DFT results

Compound, Case, Theory, Normal component of the GeH kinetic energy after 11.8 fs [eV], Normal component of the GeH kinetic energy after 23.8 fs [eV], Normal component of the GeH kinetic energy after 38.8 fs [eV], Normal component of the GeH kinetic energy after 55.3 fs [eV], Normal component of the GeH kinetic energy after 75.67 fs [eV], Normal component of the GeH kinetic energy after 98.26 fs [eV]
"Ge(100)-(2×1), with one OH and one H on each dimer, and every OH on the same side of the row", "recoil ejection of GeH from the surface, kick along the outward normal to the group GeH as a whole, which has 3 Ge-Ge bonds to the surface and whose Ge lies 2.12 Å below the highest atom, 1.28 nm² cell at 0 K, one trajectory after a recoil of 8.223 eV", r²SCAN molecular dynamics, 7.32, 5.49, 3.59, 2.70, 2.11, 1.53